[vdW-DF3-opt2] CuAgLaGe2 (I-4m2), (100) face, t_film = 6.4 Å (remark: doubtful: it includes the strain energy of another functional's geometry): γ_surf = 1.38 J/m^2
[MACE-MPA-0 (machine-learned potential)] AlIrMn2 (F-43m), (110) face, t_film = 8.3 Å: γ_surf = 1.91 J/m^2
[GGA-PBEsol] W2C (P-31m), (11-20) surface, 10.4 Å film: γ_surf = 3.66 J/m^2
[r²SCAN] Cu5Rh (P4/mmm), (110) face, t_film = 11.0 Å: γ_surf = 1.86 J/m^2